Relaxed structures from a DFT study of Mn on Ge's site at the 90° Shockley partial in Ge (Fd-3m)

They can include metastable forms and reference structures, such as a clean host or a free molecule. Learned potentials proposed many of the starting structures, and made any amorphous part.

The defect in the dipole's cell (Ge575Mn, net moment 3 μB), relaxed in r2SCAN:
576
Lattice="19.6666 -19.7399 -0.006 21.9507 19.7399 -0.0039 0 0 16.0607" pbc="T T T"
Ge 17.175 -13.566 0.042
Ge 24.102 -13.559 0.039
Ge 19.489 -12.742 0.034
Ge 26.37 -12.69 0.029
Ge 12.453 -10.286 0.031
Ge 14.791 -9.451 -0.004
Ge 10.131 -6.041 0.047
Ge 32.068 6.045 0.045
Ge 34.402 6.947 0.044
Ge 27.414 9.457 -0.004
Ge 29.754 10.29 0.029
Ge 15.82 12.729 0.005
Ge 22.71 12.746 0.033
Ge 18.095 13.574 0.03
Ge 25.022 13.567 0.044
Ge 21.933 -16.857 0.095
Ge 17.274 -16.029 0.082
Ge 7.799 -6.945 0.052
Ge 10.12 -3.517 0.069
Ge 33.161 -2.996 0.089
Ge 5.273 -2.869 0.11
Ge 36.913 2.87 0.088
Ge 9.039 3.03 0.115
Ge 32.07 3.519 0.065
Ge 4.537 3.728 0.098
Ge 17.987 16.028 0.08
Ge 24.917 16.028 0.087
Ge 20.26 16.867 0.086
Ge 39.571 -0.417 0.155
Ge 2.581 0.422 0.193
Ge 37.183 0.401 0.189
Ge 4.937 -0.409 0.264
Ge 9.488 0.652 0.546
Ge 32.697 -0.624 0.565
Ge 11.865 0.669 1.49
Ge 30.334 -0.652 1.553
Ge 16.453 -0.412 1.764
Ge 23.38 -0.406 1.85
Ge 18.815 0.414 1.829
Ge 25.726 0.428 1.811
Ge 29.775 -10.226 1.939
Ge 32.087 -7.091 1.936
Ge 25.225 -6.992 1.945
Ge 20.661 -6.163 1.945
Ge 27.525 -6.189 1.924
Ge 27.583 -3.751 1.893
Ge 20.772 -3.7 1.906
Ge 13.73 -3.628 1.898
Ge 29.892 -3.038 1.877
Ge 16.134 -2.862 1.892
Ge 23.102 -2.86 1.9
Ge 19.103 2.868 1.889
Ge 26.066 2.876 1.907
Ge 12.308 3.05 1.863
Ge 21.436 3.708 1.902
Ge 28.466 3.652 1.921
Ge 14.621 3.757 1.876
Ge 14.678 6.198 1.918
Ge 21.545 6.17 1.942
Ge 16.977 7.006 1.935
Ge 10.12 7.1 1.938
Ge 12.432 10.236 1.944
Ge 20.657 -13.565 2.048
Ge 15.991 -12.747 2.045
Ge 22.951 -12.734 2.039
Ge 15.968 -10.273 2.008
Ge 22.914 -10.278 1.994
Ge 18.298 -9.455 1.995
Ge 11.288 -9.423 2.04
Ge 25.205 -9.436 1.983
Ge 18.332 -6.989 1.953
Ge 11.303 -6.912 2.042
Ge 34.355 -6.238 2.027
Ge 13.662 -6.114 1.957
Ge 28.539 6.133 1.969
Ge 7.849 6.256 2.048
Ge 30.901 6.923 2.041
Ge 23.876 6.996 1.954
Ge 30.918 9.433 2.04
Ge 16.995 9.455 1.971
Ge 23.908 9.462 1.994
Ge 19.29 10.287 1.989
Ge 26.238 10.28 2.008
Ge 19.248 12.744 2.031
Ge 26.212 12.754 2.045
Ge 21.541 13.573 2.043
Ge 18.47 -16.852 2.096
Ge 20.763 -16.022 2.092
Ge 13.666 -13.588 2.061
Ge 6.587 -6.145 2.064
Ge 34.291 -3.805 2.082
Ge 6.507 -3.67 2.103
Ge 36.516 -2.884 2.099
Ge 8.826 -2.768 2.116
Ge 33.375 2.778 2.11
Ge 5.687 2.896 2.116
Ge 35.695 3.676 2.089
Ge 7.909 3.825 2.11
Ge 21.43 16.03 2.087
Ge 23.723 16.857 2.099
Ge 1.45 -0.42 2.182
Ge 40.706 0.421 2.16
Ge 36.148 -0.432 2.268
Ge 6.051 0.444 2.293
Ge 8.431 -0.324 2.482
Ge 33.772 0.339 2.488
Ge 12.932 -0.31 3.574
Ge 29.276 0.322 3.624
Ge 15.333 0.427 3.748
Ge 26.878 -0.415 3.774
Ge 28.628 -9.445 3.948
Ge 28.631 -7.026 3.933
Ge 30.945 -6.322 3.932
Ge 24.115 -6.147 3.947
Ge 30.947 -3.921 3.902
Ge 17.281 -3.697 3.909
Ge 24.218 -3.688 3.909
Ge 19.64 -2.872 3.91
Ge 26.535 -2.861 3.889
Ge 12.56 -2.76 3.897
Ge 19.924 -0.417 3.852
Ge 22.273 0.43 3.863
Ge 29.647 2.775 3.91
Ge 15.671 2.874 3.877
Ge 22.564 2.884 3.912
Ge 17.99 3.699 3.899
Ge 24.922 3.711 3.92
Ge 11.257 3.932 3.896
Ge 18.092 6.161 3.939
Ge 11.262 6.333 3.933
Ge 13.577 7.036 3.932
Ge 19.495 -12.737 4.049
Ge 26.369 -12.69 4.043
Ge 12.454 -10.282 4.047
Ge 19.462 -10.274 4.007
Ge 26.338 -10.256 3.995
Ge 14.793 -9.448 4.011
Ge 21.772 -9.446 3.997
Ge 14.824 -6.963 3.97
Ge 21.804 -6.985 3.957
Ge 17.177 -6.164 3.956
Ge 25.028 6.177 3.961
Ge 20.404 6.994 3.954
Ge 27.38 6.98 3.979
Ge 13.579 9.454 3.952
Ge 20.434 9.455 3.992
Ge 27.412 9.462 4.015
Ge 15.869 10.267 3.989
Ge 22.745 10.283 4.006
Ge 29.752 10.293 4.046
Ge 15.836 12.702 4.033
Ge 22.71 12.745 4.045
Ge 18.104 13.568 4.047
Ge 21.933 -16.856 4.107
Ge 17.287 -16.02 4.098
Ge 17.183 -13.559 4.058
Ge 24.102 -13.559 4.053
Ge 7.798 -6.942 4.068
Ge 10.131 -6.04 4.062
Ge 10.119 -3.517 4.085
Ge 33.168 -3.018 4.109
Ge 5.273 -2.869 4.122
Ge 36.931 2.879 4.109
Ge 9.038 3.028 4.13
Ge 32.088 3.53 4.08
Ge 4.536 3.728 4.112
Ge 32.075 6.052 4.06
Ge 34.408 6.954 4.061
Ge 25.022 13.567 4.057
Ge 18.002 16.022 4.099
Ge 24.917 16.029 4.099
Ge 20.272 16.864 4.107
Ge 39.626 -0.413 4.191
Ge 2.578 0.422 4.195
Ge 37.273 0.419 4.244
Ge 4.934 -0.409 4.27
Ge 32.722 -0.643 4.557
Ge 9.485 0.65 4.562
Ge 30.358 -0.654 5.546
Ge 11.862 0.667 5.506
Ge 16.451 -0.412 5.785
Ge 25.775 0.423 5.81
Ge 32.088 -7.088 5.949
Ge 27.531 -6.182 5.936
Ge 20.777 -3.697 5.921
Ge 27.592 -3.743 5.901
Ge 13.729 -3.627 5.914
Ge 29.905 -3.037 5.888
Ge 16.133 -2.862 5.91
Ge 23.11 -2.855 5.912
Ge 23.411 -0.404 5.857
Ge 18.812 0.417 5.854
Ge 19.101 2.871 5.908
Ge 26.079 2.874 5.918
Ge 12.306 3.049 5.879
Ge 28.481 3.642 5.926
Ge 21.435 3.71 5.924
Ge 14.619 3.756 5.893
Ge 14.678 6.196 5.936
Ge 15.971 -10.27 6.023
Ge 22.917 -10.274 6.009
Ge 29.775 -10.225 5.953
Ge 18.301 -9.452 6.01
Ge 25.208 -9.432 5.998
Ge 18.335 -6.986 5.968
Ge 25.23 -6.987 5.959
Ge 20.665 -6.16 5.96
Ge 34.362 -6.248 6.041
Ge 13.662 -6.113 5.973
Ge 28.546 6.126 5.979
Ge 21.543 6.172 5.961
Ge 16.98 6.997 5.954
Ge 23.873 6.998 5.974
Ge 10.119 7.1 5.952
Ge 17.001 9.443 5.991
Ge 23.906 9.464 6.012
Ge 12.432 10.238 5.957
Ge 19.293 10.283 6.005
Ge 26.236 10.283 6.027
Ge 19.256 12.738 6.046
Ge 18.482 -16.847 6.113
Ge 20.772 -16.017 6.108
Ge 13.671 -13.586 6.076
Ge 20.663 -13.56 6.063
Ge 15.996 -12.744 6.061
Ge 22.955 -12.73 6.054
Ge 11.288 -9.421 6.056
Ge 11.303 -6.91 6.058
Ge 6.585 -6.142 6.08
Ge 34.303 -3.817 6.099
Ge 6.504 -3.667 6.119
Ge 36.525 -2.888 6.111
Ge 8.824 -2.767 6.131
Ge 33.386 2.776 6.121
Ge 5.683 2.896 6.131
Ge 35.704 3.679 6.107
Ge 7.906 3.824 6.125
Ge 7.848 6.256 6.062
Ge 30.905 6.923 6.056
Ge 30.919 9.434 6.055
Ge 26.21 12.756 6.062
Ge 21.548 13.569 6.059
Ge 21.441 16.025 6.104
Ge 23.731 16.857 6.115
Ge 1.481 -0.418 6.201
Ge 40.759 0.43 6.182
Ge 36.174 -0.433 6.277
Ge 6.041 0.443 6.307
Ge 8.424 -0.325 6.497
Ge 33.796 0.333 6.472
Ge 12.928 -0.31 7.59
Ge 29.319 0.327 7.643
Ge 26.915 -0.414 7.788
Ge 15.326 0.426 7.764
Ge 28.636 -7.022 7.946
Ge 30.95 -6.314 7.945
Ge 30.961 -3.911 7.916
Ge 17.285 -3.695 7.924
Ge 24.226 -3.683 7.922
Ge 19.647 -2.87 7.925
Ge 26.545 -2.858 7.901
Ge 12.558 -2.76 7.913
Ge 19.945 -0.415 7.867
Ge 22.307 0.426 7.879
Ge 29.663 2.782 7.922
Ge 15.67 2.873 7.893
Ge 22.574 2.883 7.927
Ge 17.988 3.7 7.918
Ge 24.936 3.703 7.936
Ge 11.256 3.933 7.911
Ge 11.261 6.335 7.948
Ge 13.575 7.04 7.948
Ge 19.465 -10.272 8.023
Ge 26.34 -10.253 8.009
Ge 14.795 -9.447 8.026
Ge 21.776 -9.443 8.012
Ge 28.63 -9.441 7.962
Ge 14.826 -6.962 7.985
Ge 21.808 -6.982 7.972
Ge 17.18 -6.162 7.971
Ge 24.119 -6.143 7.962
Ge 18.092 6.16 7.959
Ge 25.033 6.171 7.976
Ge 20.403 6.996 7.972
Ge 27.386 6.971 7.993
Ge 13.577 9.462 7.969
Ge 20.434 9.457 8.011
Ge 27.414 9.457 8.03
Ge 15.871 10.262 8.004
Ge 22.745 10.285 8.024
Ge 15.841 12.695 8.047
Ge 21.933 -16.855 8.126
Ge 17.294 -16.017 8.114
Ge 17.188 -13.556 8.074
Ge 24.103 -13.558 8.069
Ge 19.499 -12.734 8.065
Ge 26.371 -12.688 8.059
Ge 12.456 -10.28 8.062
Ge 7.797 -6.941 8.082
Ge 10.13 -6.039 8.078
Ge 10.118 -3.516 8.1
Ge 33.189 -3.023 8.121
Ge 5.273 -2.868 8.141
Ge 36.941 2.878 8.124
Ge 9.036 3.03 8.145
Ge 32.101 3.528 8.096
Ge 4.537 3.729 8.129
Ge 32.081 6.052 8.073
Ge 34.411 6.955 8.075
Ge 29.752 10.295 8.059
Ge 22.71 12.747 8.064
Ge 18.109 13.563 8.058
Ge 25.022 13.569 8.076
Ge 18.01 16.014 8.11
Ge 24.917 16.03 8.119
Ge 20.278 16.862 8.118
Ge 39.656 -0.413 8.19
Ge 2.58 0.423 8.225
Ge 37.321 0.421 8.235
Ge 4.936 -0.408 8.295
Ge 32.807 -0.636 8.569
Ge 9.481 0.651 8.577
Ge 11.859 0.668 9.521
Ge 30.435 -0.651 9.561
Ge 16.451 -0.412 9.795
Ge 25.828 0.415 9.841
Ge 27.534 -6.179 9.948
Ge 20.783 -3.696 9.935
Ge 27.601 -3.74 9.911
Ge 13.73 -3.627 9.929
Ge 29.912 -3.024 9.901
Ge 16.133 -2.862 9.924
Ge 23.12 -2.855 9.929
Ge 23.444 -0.406 9.882
Ge 18.813 0.416 9.861
Ge 19.103 2.869 9.921
Ge 26.095 2.87 9.937
Ge 12.305 3.05 9.894
Ge 28.498 3.63 9.947
Ge 21.436 3.71 9.935
Ge 14.618 3.756 9.908
Ge 15.971 -10.272 10.038
Ge 22.918 -10.274 10.025
Ge 29.775 -10.221 9.968
Ge 18.3 -9.454 10.025
Ge 25.21 -9.43 10.012
Ge 32.083 -7.072 9.971
Ge 18.336 -6.986 9.983
Ge 25.234 -6.985 9.973
Ge 20.667 -6.16 9.974
Ge 13.663 -6.113 9.988
Ge 28.551 6.119 9.995
Ge 14.677 6.198 9.95
Ge 21.545 6.172 9.974
Ge 16.978 7.002 9.972
Ge 23.875 6.997 9.986
Ge 10.12 7.104 9.968
Ge 16.999 9.449 10.012
Ge 23.908 9.463 10.026
Ge 12.429 10.248 9.975
Ge 19.291 10.287 10.023
Ge 26.237 10.281 10.04
Ge 18.475 -16.85 10.133
Ge 20.768 -16.02 10.126
Ge 13.67 -13.592 10.089
Ge 20.66 -13.562 10.08
Ge 15.995 -12.748 10.075
Ge 22.954 -12.731 10.07
Ge 11.289 -9.42 10.07
Ge 11.303 -6.91 10.073
Ge 34.367 -6.259 10.053
Ge 6.586 -6.144 10.097
Ge 34.295 -3.831 10.123
Ge 6.505 -3.669 10.136
Ge 36.524 -2.898 10.111
Ge 8.824 -2.767 10.148
Ge 33.401 2.721 10.116
Ge 5.686 2.897 10.148
Ge 35.701 3.668 10.118
Ge 7.908 3.827 10.141
Ge 7.848 6.258 10.078
Ge 30.906 6.928 10.064
Ge 30.919 9.436 10.066
Ge 19.251 12.742 10.066
Ge 26.211 12.755 10.077
Ge 21.544 13.572 10.078
Ge 21.435 16.029 10.124
Ge 23.727 16.858 10.135
Ge 1.465 -0.417 10.228
Ge 36.234 -0.435 10.244
Ge 40.731 0.424 10.214
Ge 6.046 0.445 10.327
Ge 8.427 -0.324 10.514
Ge 33.897 0.27 10.522
Ge 12.929 -0.31 11.603
Ge 29.439 0.295 11.721
Ge 26.978 -0.443 11.822
Ge 15.328 0.426 11.777
Ge 30.978 -3.852 11.943
Ge 17.285 -3.696 11.937
Ge 24.231 -3.687 11.938
Ge 19.646 -2.872 11.937
Ge 26.56 -2.878 11.926
Ge 12.559 -2.76 11.927
Ge 19.937 -0.417 11.874
Ge 22.294 0.427 11.878
Ge 29.69 2.773 11.945
Ge 15.67 2.874 11.907
Ge 22.573 2.883 11.938
Ge 17.989 3.699 11.931
Ge 24.934 3.705 11.944
Ge 11.256 3.934 11.927
Ge 19.461 -10.276 12.038
Ge 26.343 -10.247 12.025
Ge 14.795 -9.447 12.041
Ge 21.773 -9.447 12.027
Ge 28.635 -9.428 11.978
Ge 14.826 -6.962 12
Ge 21.808 -6.985 11.986
Ge 28.64 -7.004 11.963
Ge 30.952 -6.271 11.965
Ge 17.18 -6.163 11.985
Ge 24.121 -6.147 11.978
Ge 18.092 6.16 11.974
Ge 25.033 6.172 11.988
Ge 11.261 6.337 11.963
Ge 13.575 7.04 11.962
Ge 20.404 6.996 11.986
Ge 27.387 6.973 12.004
Ge 13.576 9.461 11.981
Ge 20.434 9.457 12.026
Ge 27.415 9.457 12.043
Ge 15.866 10.271 12.025
Ge 22.745 10.284 12.038
Ge 21.934 -16.855 12.142
Ge 17.28 -16.027 12.132
Ge 17.179 -13.564 12.09
Ge 24.105 -13.555 12.084
Ge 19.492 -12.74 12.081
Ge 26.373 -12.683 12.074
Ge 12.458 -10.279 12.075
Ge 7.799 -6.944 12.098
Ge 10.131 -6.04 12.093
Ge 10.119 -3.517 12.115
Ge 33.186 -2.863 12.059
Ge 36.922 2.863 12.14
Ge 32.115 3.541 12.08
Ge 4.539 3.73 12.145
Ge 32.082 6.059 12.076
Ge 34.411 6.957 12.086
Ge 29.754 10.291 12.075
Ge 15.831 12.71 12.073
Ge 22.71 12.746 12.079
Ge 18.102 13.571 12.079
Ge 25.022 13.568 12.09
Ge 17.993 16.025 12.127
Ge 24.917 16.029 12.134
Ge 20.267 16.864 12.139
Ge 5.273 -2.868 12.157
Ge 39.614 -0.416 12.234
Ge 2.579 0.423 12.242
Ge 9.038 3.03 12.16
Ge 4.935 -0.408 12.31
Ge 37.251 0.397 12.284
Mn 32.405 -0.488 12.384
Ge 9.485 0.652 12.592
Ge 11.863 0.669 13.536
Ge 30.375 -0.624 13.837
Ge 16.451 -0.412 13.809
Ge 25.792 0.416 13.823
Ge 27.593 -3.76 13.948
Ge 20.778 -3.7 13.948
Ge 13.73 -3.628 13.943
Ge 29.891 -3.018 13.947
Ge 16.134 -2.862 13.938
Ge 23.114 -2.86 13.94
Ge 23.42 -0.408 13.873
Ge 18.813 0.415 13.874
Ge 19.103 2.869 13.935
Ge 26.087 2.869 13.943
Ge 12.307 3.05 13.909
Ge 28.489 3.636 13.949
Ge 21.436 3.709 13.948
Ge 14.62 3.757 13.922
Ge 22.913 -10.279 14.04
Ge 29.774 -10.22 13.983
Ge 18.295 -9.46 14.04
Ge 25.204 -9.437 14.029
Ge 32.077 -7.076 13.974
Ge 18.333 -6.991 13.998
Ge 25.225 -6.995 13.992
Ge 20.664 -6.164 13.989
Ge 27.524 -6.193 13.973
Ge 13.663 -6.114 14.003
Ge 28.549 6.122 14.005
Ge 14.678 6.198 13.964
Ge 21.545 6.171 13.988
Ge 16.979 7.001 13.986
Ge 23.876 6.997 14
Ge 10.119 7.105 13.982
Ge 16.998 9.449 14.026
Ge 23.908 9.463 14.041
Ge 12.429 10.245 13.985
Ge 19.29 10.288 14.038
Ge 18.473 -16.852 14.146
Ge 20.766 -16.021 14.14
Ge 13.653 -13.604 14.104
Ge 20.658 -13.565 14.094
Ge 15.982 -12.758 14.09
Ge 22.951 -12.734 14.085
Ge 15.964 -10.279 14.053
Ge 11.289 -9.423 14.085
Ge 11.304 -6.912 14.088
Ge 34.334 -6.201 14.057
Ge 6.586 -6.145 14.111
Ge 34.254 -3.747 14.081
Ge 36.501 -2.882 14.134
Ge 33.336 2.758 14.141
Ge 35.674 3.651 14.131
Ge 7.848 6.258 14.093
Ge 30.909 6.918 14.08
Ge 30.92 9.429 14.083
Ge 26.238 10.281 14.054
Ge 19.249 12.744 14.081
Ge 26.212 12.754 14.092
Ge 21.544 13.571 14.092
Ge 21.432 16.027 14.137
Ge 23.724 16.857 14.149
Ge 6.506 -3.669 14.15
Ge 8.825 -2.767 14.162
Ge 1.465 -0.419 14.243
Ge 40.731 0.425 14.229
Ge 5.687 2.897 14.163
Ge 7.909 3.827 14.156
Ge 36.014 -0.448 14.263
Ge 6.047 0.444 14.341
Ge 33.531 0.275 14.441
Ge 8.429 -0.324 14.529
Ge 12.931 -0.31 15.618
Ge 29.174 0.341 15.747
Ge 15.33 0.426 15.792
Ge 26.527 -2.876 15.94
Ge 12.559 -2.76 15.942
Ge 19.937 -0.418 15.886
Ge 26.819 -0.425 15.853
Ge 22.294 0.426 15.89
Ge 15.671 2.873 15.921
Ge 17.99 3.698 15.945
Ge 11.258 3.935 15.941
Ge 26.337 -10.256 16.041
Ge 21.769 -9.45 16.042
Ge 28.628 -9.445 15.996
Ge 14.824 -6.965 16.015
Ge 21.801 -6.989 16.003
Ge 28.631 -7.027 15.982
Ge 30.945 -6.323 15.982
Ge 17.178 -6.165 16
Ge 24.11 -6.152 15.994
Ge 30.947 -3.923 15.958
Ge 17.284 -3.697 15.952
Ge 24.212 -3.694 15.957
Ge 19.645 -2.873 15.951
Ge 29.623 2.781 15.972
Ge 22.571 2.882 15.951
Ge 24.932 3.705 15.956
Ge 18.093 6.159 15.988
Ge 25.033 6.172 16.002
Ge 11.261 6.337 15.978
Ge 13.576 7.041 15.975
Ge 20.404 6.995 16
Ge 27.386 6.973 16.018
Ge 13.575 9.462 15.994
Ge 20.434 9.457 16.04
Ge 15.861 10.285 16.028
Ge 19.458 -10.279 16.053
Ge 22.746 10.284 16.053
